DFT results

At the r2SCAN+rVV10 level, PtTe2 (space group R-3m) shows a closest Pt–Te contact distance of 2.69 Å.
According to r2SCAN, Au6SiBi2 (space group Fm-3m) has an electric field gradient Vzz at Si of 0.00 ×10²¹ V/m² and an electric field gradient Vzz at Bi of 0.00 ×10²¹ V/m².
According to r2SCAN, Ti3ZnGa4 (space group Pmna) has a mean Bader atomic volume of titanium of 11.7 Å3, a mean Bader atomic volume of zinc of 15.6 Å3 and a mean Bader atomic volume of gallium of 18.2 Å3.
At the r2SCAN level, IrNiPtRh (space group P4mm) shows a bulk modulus K of 271 GPa.
At the r2SCAN level, Cu2PdPt8 (space group C2/m) shows a mean Bader atomic volume of palladium of 13.5 Å3, a mean Bader atomic volume of platinum of 15.9 Å3 and a mean Bader atomic volume of copper of 10.1 Å3.
According to HSE06, MnNiTe3Zn (space group P2_1/m) has a calculated energy band gap of 0.00 eV.
According to r2SCAN+rVV10, C14H12BrClOS (space group P1) has a mh* (24° from a) of 11 m0, an effective hole mass 11° away from the [11−1] direction of 18 m0 and an effective hole mass 6° away from the [1−1−1] direction of 27 m0.
According to r2SCAN, ZrGaAl (space group P-6m2) has a reflectance trough wavelength of 430 nm and a reflectance at the dip minimum of 46 %.
According to r2SCAN, F6K2Re (space group P-3m1) has an ab-plane effective electron mass of 16 m0.
According to r2SCAN, CaMnNiP2 (space group I-4m2) has a ⟨q_Bader⟩(Ca) of 1.39 e, a ⟨q_Bader⟩(Mn) of 0.70 e, a ⟨q_Bader⟩(Ni) of -0.05 e and a ⟨q_Bader⟩(P) of -1.02 e.
At the r2SCAN+rVV10 shifted to the HSE06 gap level, Cs2MgS4Ti (space group Fddd) shows a static index of refraction (electronic only) of 1.99, an ion-clamped dielectric constant of 3.98, a n at 589 nm of 2.09, a long-wavelength Δn of 0.103, an optical anisotropy Δn (589 nm) of 0.129 and an Abbe value of 14.
According to r2SCAN, Se3Ti2 (space group R-3c) has a C11 of 133 GPa, a C12 of 48.0 GPa, a C13 of 63.3 GPa, a C33 of 140 GPa, a C44 of 59.7 GPa and a C14 of -9.4 GPa.